Computed values

Ti<sub>4</sub>As<sub>5</sub> (space group I4/m)
functional: r²SCAN+SOC
electronic density of states near the Fermi level (within about 0.2 eV): 0.386 states/eV per atom

AuCuIn4 (space group P4/mmm)
functional: OFR2
electronic density of states near the Fermi level (within about 0.2 eV): 0.337 states/eV per atom

TiPtNiZn (space group I-4m2), [100] axis strained uniaxially by -1.5%
functional: hybrid DFT (HSE06)
remark: doubtful: the average over energy may be far from the value at the Fermi level itself, and can even change the other way
electronic density of states near the Fermi level (within about 0.2 eV): 0.111 states/eV per atom

CoGa2 (space group P4/mmm), +2% biaxial strain in the (110) plane
functional: r²SCAN+rVV10
electronic density of states near the Fermi level (within about 0.2 eV): 0.516 states/eV per atom
mean carrier speed at the Fermi energy: 5.487 10⁵ m/s
free-carrier plasma energy averaged over all directions: 5.878 eV
bulk resistivity × MFP, directional mean: 9.430 10⁻¹⁶ Ω m²
energy difference ΔE with respect to the unstrained lattice: 8.753 meV atom⁻¹
mean in-plane normal stress in the tension-positive convention: 4.747 GPa

Gd<sub>3</sub>AlC (space group Pm-3m), -3.6% biaxial (001) strain at constant perpendicular cell length
functional: DFT (LDA)
electronic density of states near the Fermi level (within about 0.2 eV): 0.534 states/eV per atom
spin polarisation in the vicinity of the Fermi level: -19.08 %
maximum atom-resolved spin moment: 6.935 μ_B

Ca<sub>2</sub>Rh<sub>3</sub>Sb (space group R-3m), lattice parameters set to Ca<sub>2</sub>Rh<sub>3</sub>As values
functional: DFT (r2SCAN)
electronic density of states near the Fermi level (within about 0.2 eV): 0.488 states/eV per atom
free-carrier plasma energy averaged over all directions: 3.791 eV
unscreened plasma energy in the basal plane: 3.430 eV
unscreened plasma frequency along c: 4.426 eV
bulk resistivity × MFP, directional mean: 16.53 10⁻¹⁶ Ω m²
in-plane ρλ product: 18.02 10⁻¹⁶ Ω m²

CaAg<sub>2</sub> (space group Imma), +3% biaxial (010) strain at constant perpendicular cell length
functional: r²SCAN+D3(BJ)-ATM
electronic density of states near the Fermi level (within about 0.2 eV): 0.358 states/eV per atom
energy difference ΔE with respect to the unstrained lattice: 18.72 meV atom⁻¹
mean in-plane normal stress in the tension-positive convention: 4.069 GPa

Ta2Ti2GeSi (space group P4mm)
functional: hybrid DFT (HSE06)
electronic density of states near the Fermi level (within about 0.2 eV): 0.412 states/eV per atom

V<sub>3</sub>Cr (space group Fm-3m), lattice parameters set to V<sub>3</sub>Mo values
functional: r²SCAN+SOC
remark: doubtful: the run may have ended in a false, metastable or unconverged electronic or spin state
electronic density of states near the Fermi level (within about 0.2 eV): 1.230 states/eV per atom
maximum atom-resolved spin moment: 1.104 μ_B
largest orbital moment magnitude on any atom: 0.020 μ_B

AgHfPd (space group P4/nmm)
functional: BEEF-vdW
remark: doubtful: the average over energy may be far from the value at the Fermi level itself, and can even change the other way
electronic density of states near the Fermi level (within about 0.2 eV): 0.568 states/eV per atom

Ru3Zn (space group I4/mmm)
functional: DFT (r2SCAN)
electronic density of states near the Fermi level (within about 0.2 eV): 1.034 states/eV per atom
mean carrier speed at the Fermi energy: 4.027 10⁵ m/s
free-carrier plasma energy averaged over all directions: 6.111 eV
unscreened plasma energy in the basal plane: 6.994 eV
bulk resistivity × MFP, directional mean: 6.375 10⁻¹⁶ Ω m²
in-plane ρλ product: 4.888 10⁻¹⁶ Ω m²

Y2Mn2FeCoGe4 (space group C222, No. 21)
functional: DFT (r2SCAN)
electronic density of states near the Fermi level (within about 0.2 eV): 0.472 states/eV per atom
spin polarisation in the vicinity of the Fermi level: -18.77 %
maximum atom-resolved spin moment: 3.557 μ_B

YCu (space group P63/mmc), on the lattice of YPt
functional: DFT (r2SCAN)
electronic density of states near the Fermi level (within about 0.2 eV): 1.099 states/eV per atom
mean carrier speed at the Fermi energy: 3.229 10⁵ m/s
spin polarisation in the vicinity of the Fermi level: 31.53 %
maximum atom-resolved spin moment: 0.129 μ_B

CaPd<sub>2</sub>Zn<sub>2</sub> (space group I4/mmm)
functional: vdW-DF2
electronic density of states near the Fermi level (within about 0.2 eV): 0.352 states/eV per atom

Ti2InGa (space group P4/mmm), on the lattice of Ti2InAl
functional: WC
electronic density of states near the Fermi level (within about 0.2 eV): 0.744 states/eV per atom
mean carrier speed at the Fermi energy: 3.361 10⁵ m/s

TaPt (space group Cmcm), under biaxial strain of +1.5% in the (010) plane
functional: DFT (LDA)
electronic density of states near the Fermi level (within about 0.2 eV): 0.856 states/eV per atom
mean carrier speed at the Fermi energy: 3.307 10⁵ m/s

FeRhCoSi (space group F-43m), -2% uniaxial strain along [001]
functional: DFT (PBEsol)
electronic density of states near the Fermi level (within about 0.2 eV): 1.326 states/eV per atom
mean carrier speed at the Fermi energy: 2.070 10⁵ m/s
spin polarisation in the vicinity of the Fermi level: -68.24 %
maximum atom-resolved spin moment: 2.831 μ_B
energy difference ΔE with respect to the unstrained lattice: -0.500 meV atom⁻¹
σ<sub>uniaxial</sub> (tensile > 0): -0.036 GPa

Ga4SeTe5 (space group R-3m)
functional: rVV10
electronic density of states near the Fermi level (within about 0.2 eV): 0.451 states/eV per atom

Zr2C (space group P-3m1)
functional: DFT (PBEsol)
electronic density of states near the Fermi level (within about 0.2 eV): 0.693 states/eV per atom
free-carrier plasma energy averaged over all directions: 3.220 eV
unscreened plasma energy in the basal plane: 3.627 eV
unscreened plasma frequency along c: 2.191 eV
bulk resistivity × MFP, directional mean: 18.20 10⁻¹⁶ Ω m²
in-plane ρλ product: 14.93 10⁻¹⁶ Ω m²

SrPt<sub>2</sub>ZnGa (space group I-4m2)
functional: hybrid DFT (HSE06)
electronic density of states near the Fermi level (within about 0.2 eV): 0.345 states/eV per atom

Ga4NAs2Bi (space group I-42m)
functional: DFT (PBEsol)
electronic density of states near the Fermi level (within about 0.2 eV): 0.102 states/eV per atom
Voigt–Reuss–Hill shear modulus: 42.12 GPa
isotropic Young's modulus in the Voigt–Reuss–Hill (VRH) scheme: 106.7 GPa
elastic modulus C<sub>11</sub>: 116.6 GPa
elastic modulus C<sub>12</sub>: 54.40 GPa
elastic modulus C<sub>13</sub>: 59.07 GPa

NbWSbP (space group Imm2)
functional: TM
electronic density of states near the Fermi level (within about 0.2 eV): 0.423 states/eV per atom
mean carrier speed at the Fermi energy: 4.698 10⁵ m/s

BaMgGa3 (space group I-4m2)
functional: DFT (r2SCAN)
electronic density of states near the Fermi level (within about 0.2 eV): 0.342 states/eV per atom
free-carrier plasma energy averaged over all directions: 4.083 eV
unscreened plasma energy in the basal plane: 4.420 eV
unscreened plasma frequency along c: 3.306 eV
bulk resistivity × MFP, directional mean: 19.72 10⁻¹⁶ Ω m²
in-plane ρλ product: 17.56 10⁻¹⁶ Ω m²

VNbSiGe (space group Pmm2), lattice parameters set to TiNbSiGe values
functional: HSE03
electronic density of states near the Fermi level (within about 0.2 eV): 0.519 states/eV per atom
mean carrier speed at the Fermi energy: 5.580 10⁵ m/s

TiPd2Cu (space group I4/mmm)
functional: DFT (PBEsol)
electronic density of states near the Fermi level (within about 0.2 eV): 0.466 states/eV per atom
mean carrier speed at the Fermi energy: 4.164 10⁵ m/s
Voigt–Reuss–Hill shear modulus: 81.64 GPa
isotropic Young's modulus in the Voigt–Reuss–Hill (VRH) scheme: 214.7 GPa
elastic modulus C<sub>11</sub>: 258.5 GPa
elastic modulus C<sub>12</sub>: 166.0 GPa

In<sub>4</sub>BAs<sub>5</sub> (space group R3m)
functional: MGGAC
electronic density of states near the Fermi level (within about 0.2 eV): 0.035 states/eV per atom

Ag<sub>5</sub>Zn (space group Pmmm)
functional: GAM
electronic density of states near the Fermi level (within about 0.2 eV): 0.261 states/eV per atom

Mg<sub>2</sub>ZnIn (space group Cmmm)
functional: r²SCAN+rVV10
remark: doubtful
electronic density of states near the Fermi level (within about 0.2 eV): 0.305 states/eV per atom

TiGe (space group P4/mmm)
functional: DFT (PBEsol)
electronic density of states near the Fermi level (within about 0.2 eV): 0.578 states/eV per atom
mean carrier speed at the Fermi energy: 4.117 10⁵ m/s

Ta7Pt (space group I4/mmm), -0.5% uniaxial strain along [100]
functional: OFR2
electronic density of states near the Fermi level (within about 0.2 eV): 0.706 states/eV per atom

VIr (space group P2<sub>1</sub>/m)
functional: SOGGA11
electronic density of states near the Fermi level (within about 0.2 eV): 1.132 states/eV per atom
mean carrier speed at the Fermi energy: 2.877 10⁵ m/s

NbWSSe<sub>3</sub> (space group P3m1)
functional: optB88-vdW
electronic density of states near the Fermi level (within about 0.2 eV): 0.480 states/eV per atom